Calculated properties

Ba3Ga2Al3 [P63/mmc], (0001) surface, ending in half a plane of Ba over Ga by r2SCAN → work function 2.33 eV
Sr3Al2Ge2 [Immm], (011) surface, ending in Sr over Ge by r2SCAN → work function 2.41 eV
AgInTeSe [R3m], (11-20) surface, ending in AgInTeSe over AgInTeSe by r²SCAN+rVV10 → work function 4.86 eV
(2 1 1)-oriented skutterudite LaRu4P12 surface, outermost layer P, subsurface P, P, P and Ru2P2 by r2SCAN → work function 5.07 eV
CoSn [P6/mmm], (0001) surface, ending in Co3Sn over 2 Sn by r2SCAN → work function 4.34 eV
(0 1 1)-oriented CaZn2 surface [Imma], outermost layer Ca, subsurface Zn by r2SCAN → work function 2.76 eV
(1 0 0)-oriented SmRhZn surface [Pnma], outermost layer Sm, subsurface Zn by r2SCAN → work function 2.83 eV
(1 0 1)-oriented ZrVAl surface [Imma], outermost layer Zr, subsurface V by r2SCAN → work function 3.75 eV
(1 1 0)-oriented L12 zirconium trialuminide surface, outermost layer ZrAl, subsurface 2 Al by r2SCAN → work function 3.92 eV; vs experimental value: ZrAl3 (phase not stated): work function 3.31 eV (1400 K, approximate)
(10-11)-oriented MoRu7 surface [P-6m2], outermost layer 2 Ru, subsurface 2 Ru and 2 Ru by r2SCAN → work function 4.64 eV
Zr3Cu [P4/mmm], (100) surface, ending in half a plane of Zr over ZrCu by r2SCAN → work function 3.74 eV
(1 1 1)-oriented B20 RuGe surface [P2_13], outermost layer 3 Ru, subsurface 3 Ge by r2SCAN → work function 4.62 eV
(2 0 -1)-oriented Cu10Hg3Zn2Sn5S20 surface [C2], outermost layer S, subsurface Zn by r2SCAN → work function 5.65 eV
(1 0 0)-oriented Ti2In5 surface [P4/mbm], outermost layer In, subsurface In and Ti by r2SCAN → work function 4.07 eV
(0 0 1)-oriented tetragonal Zr2Cu surface, outermost layer half a layer of Cu, subsurface Zr by r2SCAN → work function 4.25 eV
Y5Al2Sb [I4/mcm], (110) surface, ending in Y2Sb2 over 2 Y by r2SCAN → work function 3.02 eV
(0 1 1)-oriented Cu2AlS3 surface [Imm2], outermost layer Cu, subsurface S and Al by r2SCAN → work function 5.41 eV
Sc5SiSe4 [I4/m], (110) surface, ending in Se over Sc and Se by r2SCAN → work function 2.94 eV
SrPtSbO6 [P312], (10-10) surface, ending in half a plane of SrO2 over Pt by r2SCAN → work function 5.12 eV
(1 1 1)-oriented YCr2Al20 surface [Fd-3m], outermost layer 3 Al, subsurface CrAl3 by r2SCAN → work function 4.39 eV
(0 0 1)-oriented Sc3Hf2Si4 surface [P4_12_12], outermost layer half a layer of Sc, subsurface Sc and Si by r2SCAN → work function 3.57 eV
Ba3MnN3 [P63/m], (10-10) surface, ending in Ba over N by r2SCAN → work function 2.26 eV
(10-10)-oriented LaYPt2Ga2 surface [P-3m1], outermost layer half a layer of LaY, subsurface PtGa by r2SCAN → work function 2.70 eV
(11-20)-oriented Zr6TiBi2 surface [P-62m], outermost layer Zr, subsurface 2 Zr and TiBi2 by r2SCAN → work function 3.42 eV
(1 0 1)-oriented Sr2IrIn8 surface [P4/mmm], outermost layer half a layer of In, subsurface In and Sr by r2SCAN → work function 3.14 eV
(1 0 1)-oriented Cu2MnAlSe4 surface [I-4], outermost layer Cu, subsurface Se by r2SCAN → work function 5.52 eV
Pb2Bi2Te5 [P-3m1], (10-11) surface, ending in Te over Te and Pb by r²SCAN+rVV10 → work function 4.38 eV
(10-11)-oriented Y3ScAl8 surface [R3m], outermost layer half a layer of Al, subsurface Y, 3 Al and Sc by r2SCAN → work function 3.64 eV
(0001)-oriented Al5O8 surface [P6_3mc], outermost layer Al, subsurface 3 O by r2SCAN → work function 8.56 eV
(0001)-oriented Mn3Fe2Si3 surface [P6_3/mcm], outermost layer half a layer of Fe, subsurface Mn3Si3 by r2SCAN → work function 4.03 eV
LaPd2In [P63/mmc], (0001) surface, ending in Pd over In by r2SCAN → work function 4.27 eV
(1 0 1)-oriented YZr2N3 surface [I4/mmm], outermost layer half a layer of N, subsurface Zr, N and Y by r2SCAN → work function 3.65 eV